First-principles data

the gas-phase dissociative electron attachment e⁻ + TeCl(NEt2) → TeCl⁻ + NEt2 by r2SCAN-D4//ωB97X-D3(BJ) (remark: not checked against measurements) -> 0 K thermochemical limit for the reaction -0.47 eV
gas-phase ion-pair formation e⁻ + SbCl3(NMe3) → SbCl2(NMe3)⁺ + Cl⁻ + e⁻ by PBE0-D3(BJ)//ωB97X-D3(BJ) (remark: not checked against measurements) -> 0 K thermochemical limit for the reaction 5.97 eV
gas-phase electron-impact dissociative ionization e + ZrF4(NH3) → ZrF4⁺ + NH3 + 2e by CCSD(T)//ωB97X-D3(BJ) (remark: not checked against measurements) -> 0 K thermochemical limit for the reaction 15.10 eV
gas-phase dissociative ionization e⁻ + BMe2(CH2Ph) → BMe(CH2Ph) + CH3⁺ + 2 e⁻ by r2SCAN-D4//ωB97X-D3(BJ) (remark: not checked against measurements) -> 0 K thermochemical limit for the reaction 14.25 eV
gas-phase dissociative ionization e⁻ + VCpF → VF + Cp⁺ + 2 e⁻ by ωB97M-V//ωB97X-D3(BJ) (remark: not checked against measurements; unsure, as CCSD(T) disagrees) -> 0 K thermochemical limit for the reaction 12.87 eV
gas-phase dissociative ionization e⁻ + Ti(NMe2)3(O2CH) → Ti(NMe2)3 + O2CH⁺ (rearranged) + 2 e⁻ by B2GP-PLYP-D3(BJ)//ωB97X-D3(BJ) (remark: not checked against measurements) -> 0 K thermochemical limit for the reaction 12.78 eV
the gas-phase dissociative ionization e⁻ + CrCp(OH) → CrCp + OH⁺ + 2 e⁻ by CCSD(T)//ωB97X-D3(BJ) (remark: not checked against measurements) -> 0 K thermochemical limit for the reaction 17.63 eV
gas-phase dissociative electron attachment e⁻ + TaCl4(hfac) → TaCl3(hfac)⁻ + Cl, hfac: hexafluoroacetylacetonato by PBE0-D3(BJ)//ωB97X-D3(BJ) (remark: not checked against measurements) -> 0 K thermochemical limit for the reaction 0.33 eV
gas-phase ion-pair formation e⁻ + Sn(tBu)(NMe2)2 → Sn(tBu)(NMe2)⁻ + NMe2⁺ (rearranged) + e⁻ by B2GP-PLYP-D3(BJ)//ωB97X-D3(BJ) (remark: not checked against measurements) -> 0 K thermochemical limit for the reaction 6.32 eV
the gas-phase dissociative electron attachment e⁻ + HfF4(PH3) → HfF4⁻ + PH3 by CCSD(T)//ωB97X-D3(BJ) (remark: not checked against measurements) -> 0 K thermochemical limit for the reaction 0.00 eV
the gas-phase ion-pair formation e⁻ + YCl3(NMe3) → YCl3⁻ + NMe3⁺ + e⁻ by B2GP-PLYP-D3(BJ)//ωB97X-D3(BJ) (remark: not checked against measurements) -> 0 K thermochemical limit for the reaction 8.05 eV
gas-phase dissociative electron attachment e⁻ + TiCl3(hfac) → TiCl3 + hfac⁻, hfac: hexafluoroacetylacetonato by B2GP-PLYP-D3(BJ)//ωB97X-D3(BJ) (remark: not checked against measurements) -> 0 K thermochemical limit for the reaction -0.04 eV
gas-phase electron-impact dissociative ionization Cr(CO)4(PF3) + e⁻ → CO⁺ + Cr(CO)3(PF3) + 2e⁻ by PBE0-D3(BJ)//ωB97X-D3(BJ) (remark: not checked against measurements) -> 0 K thermochemical limit for the reaction 15.84 eV
gas-phase ion-pair formation e⁻ + CoCp(CO)(OH2) → Co(CO)(OH2)⁺ + Cp⁻ + e⁻ by B2GP-PLYP-D3(BJ)//ωB97X-D3(BJ) (remark: not checked against measurements; a ground state's spin is unsure; spin-contaminated) -> 0 K thermochemical limit for the reaction 6.67 eV
the gas-phase dissociative ionization e⁻ + CoCp(CO)(thf) → CoCp(thf)⁺ + CO + 2 e⁻, thf: tetrahydrofuran by r2SCAN-D4//ωB97X-D3(BJ) (remark: not checked against measurements; a ground state's spin is unsure) -> 0 K thermochemical limit for the reaction 7.40 eV
the gas-phase dissociative electron attachment e⁻ + YCl2(OtBu) → YCl2 + OtBu⁻ by PBE0-D3(BJ)//ωB97X-D3(BJ) (remark: not checked against measurements) -> 0 K thermochemical limit for the reaction 3.32 eV
gas-phase dissociative ionization e⁻ + LaEt2(OH) → LaEt(OH) + C2H5⁺ + 2 e⁻ by ωB97M-V//ωB97X-D3(BJ) (remark: not checked against measurements) -> 0 K thermochemical limit for the reaction 10.62 eV
gas-phase ion-pair formation e⁻ + La(NH2)(NMe2)2 → La(NH2)(NMe2)⁺ + NMe2⁻ + e⁻ by B2GP-PLYP-D3(BJ)//ωB97X-D3(BJ) (remark: not checked against measurements) -> 0 K thermochemical limit for the reaction 7.75 eV
gas-phase dissociative ionization e⁻ + Sc(NH2)(OEt)2 → Sc(NH2)(OEt) + OEt⁺ (rearranged) + 2 e⁻ by CCSD(T)//ωB97X-D3(BJ) (remark: not checked against measurements) -> 0 K thermochemical limit for the reaction 11.50 eV
gas-phase dissociative ionization e⁻ + TaCl4(hfac) → TaCl3(hfac)⁺ + Cl + 2 e⁻, hfac: hexafluoroacetylacetonato by PBE0-D3(BJ)//ωB97X-D3(BJ) (remark: not checked against measurements) -> 0 K thermochemical limit for the reaction 10.67 eV
gas-phase ion-pair formation e⁻ + PdCpH → PdH⁺ + Cp⁻ + e⁻ by ωB97M-V//ωB97X-D3(BJ) (remark: not checked against measurements) -> 0 K thermochemical limit for the reaction 8.67 eV
electron-attachment-induced NCO loss from gas-phase Sb(NCO)3 giving Sb(NCO)2⁻ by CCSD(T)//ωB97X-D3(BJ) (remark: not checked against measurements) -> 0 K thermochemical limit for the reaction 1.29 eV
electron-impact dissociative ionization of gaseous Sb(tBu)Cl2 to SbCl2⁺ and neutral tBu, with 2 electrons leaving by ωB97M-V//ωB97X-D3(BJ) (remark: not checked against measurements) -> 0 K thermochemical limit for the reaction 10.58 eV
the gas-phase dissociative electron attachment e⁻ + Co(CO)2(NO)(NMe3) → Co(CO)(NO)(NMe3)⁻ + CO by PBE0-D3(BJ)//ωB97X-D3(BJ) (remark: not checked against measurements) -> 0 K thermochemical limit for the reaction 0.88 eV
gas-phase ion-pair formation e⁻ + Co(NMe2)2 → Co(NMe2)⁻ + NMe2⁺ (rearranged) + e⁻ by ωB97M-V//ωB97X-D3(BJ) (remark: not checked against measurements) -> 0 K thermochemical limit for the reaction 7.71 eV
gas-phase ion-pair formation e⁻ + NbCl4(SMe) → NbCl4⁻ + SMe⁺ (rearranged) + e⁻ by ωB97M-V//ωB97X-D3(BJ) (remark: not checked against measurements; unsure, as CCSD(T) disagrees) -> 0 K thermochemical limit for the reaction 7.05 eV
gas-phase dissociative ionization e⁻ + In(NHMe)3 → In(NHMe)2 + NHMe⁺ (rearranged) + 2 e⁻ by CCSD(T)//ωB97X-D3(BJ) (remark: not checked against measurements) -> 0 K thermochemical limit for the reaction 8.70 eV
gas-phase dissociative electron attachment e⁻ + La(NEtMe)2(OH) → La(NEtMe)2 + OH⁻ by r2SCAN-D4//ωB97X-D3(BJ) (remark: not checked against measurements) -> 0 K thermochemical limit for the reaction 3.48 eV
gas-phase ion-pair formation e⁻ + MgCp(CF3) → MgCp⁺ + CF3⁻ + e⁻ by ωB97M-V//ωB97X-D3(BJ) (remark: not checked against measurements) -> 0 K thermochemical limit for the reaction 7.74 eV
gas-phase dissociative electron attachment e⁻ + Se(NH2)(OtBu) → Se(OtBu)⁻ + NH2 by B2GP-PLYP-D3(BJ)//ωB97X-D3(BJ) (remark: not checked against measurements) -> 0 K thermochemical limit for the reaction 0.76 eV
the gas-phase dissociative electron attachment e⁻ + NbF5(NMe3) → NbF4(NMe3)⁻ + F by ωB97M-V//ωB97X-D3(BJ) (remark: not checked against measurements) -> 0 K thermochemical limit for the reaction 4.64 eV
gas-phase DEA channel Fe(CO)3(py) + e⁻ → Fe(CO)3⁻ + py, py: pyridine by B2GP-PLYP-D3(BJ)//ωB97X-D3(BJ) (remark: not checked against measurements; spin-contaminated; a ground state's spin is unsure) -> 0 K thermochemical limit for the reaction -0.46 eV